compound, case, theory, remark, vacuum level at the polarization's positive face minus that at its negative face [eV]
a free-standing (001) film of 4 cation layers cut from polar orthorhombic (Pca21) Hf0.5Zr0.5O2, "polar axis c, Hf and Zr in alternate planes, with 2 H2O taken up on each face per 26 Å² cell", HSE06 on r2SCAN+rVV10 geometries, not checked against measurements; it may have no barrier to the lower form; sensitive to the arrangement of H; only metastable, -0.65
polar o-phase (Pca21) ZrO2 (101) film with 4 layers of metal ions and vacuum on both sides, "polar axis [001], no adsorbates", PBEsol on r2SCAN+rVV10 geometries, not checked against measurements; it may have no barrier to the lower form; only metastable, -0.91
isolated ZnO(0001) slab of 6 cation planes built from the P6_3mc wurtzite phase, "2×2 slab model with a 36 Å² cross section, Cl⁻/H⁺ added to the positive/negative side, 4 per side", r2SCAN+rVV10, not checked against measurements; some molecules are loosely bound and turn easily; sensitive to the arrangement of H, 3.14